(010) HfO4Sn surface (Cmmm), 13.6 Å thin film
functional: DFT-LDA
remark: doubtful: it includes the strain energy of another functional's geometry
surface formation energy: 1.44 J/m2

(101) Pb4Pt surface (P4/nbm), 4.4 Å thin film
functional: r2SCAN+SOC
remark: doubtful: it includes the strain energy of another functional's geometry
surface formation energy: 0.37 J/m2

(11-20) BiIn2 surface (P63/mmc), 5.5 Å thin film
functional: PET-OMat-S (machine-learned potential)
surface formation energy: 0.30 J/m2

(11-20) GaIn2N4Sc surface (R-3m), 8.0 Å thin film
functional: r2SCAN meta-GGA
remark: doubtful: it includes the strain energy of another functional's geometry
surface formation energy: 2.05 J/m2

Ti3O5 (Cmcm), (001) surface, 4.9 Å film
functional: DFT-LDA
surface formation energy: 1.24 J/m2

(10-10) L11 CuPt surface, 6.3 Å thin film
functional: DFT (PBEsol)
remark: doubtful: it includes the strain energy of another functional's geometry
surface formation energy: 2.16 J/m2

(11-20) CGeSi2 surface (P3m1), 6.8 Å thin film
functional: DFT (PBE)
remark: doubtful: it includes the strain energy of another functional's geometry
surface formation energy: 0.29 J/m2

(010) MoW surface (Cmmm), 6.7 Å thin film
functional: DFT (PBE)
surface formation energy: 3.13 J/m2